compound, space group, case, method, WF [eV], experiment
NiZnSb, F-43m, "(100) surface, no spin", DFT (r2SCAN), 4.3, -
ω-Hf(11-20) surface, -, -, DFT (r2SCAN), 4.3, "Hf (hcp, P63/mmc): work function 3.9 eV (photoemission)"
YLa4ON4(101) surface, C2/m, -, r2SCAN+rVV10, 1.9, -
KCs2(110) surface, P4_2/mnm, -, DFT (r2SCAN), 2.0, -
Co2TiScSi2(100) surface, P2_1/m, -, DFT (r2SCAN), 2.6, -
Zn4Ba4Ge19(100) surface, I-42m, -, DFT (r2SCAN), 3.4, -
Al6Zr7Sc(11-20) surface, P-6m2, -, DFT (r2SCAN), 4.1, -
LaCoSi3, C2/m, "(010) surface, no spin", DFT (r2SCAN), 3.9, -
Ta3S2(010) surface, Aem2, -, r2SCAN+rVV10, 4.9, -
GeAs(100) surface, I4mm, -, DFT (r2SCAN), 4.8, -
WFeGe, F-43m, "(110) surface, no spin", DFT (r2SCAN), 4.6, -
Sn7Ir2Ru(110) surface, I4/mmm, -, DFT (r2SCAN), 4.3, -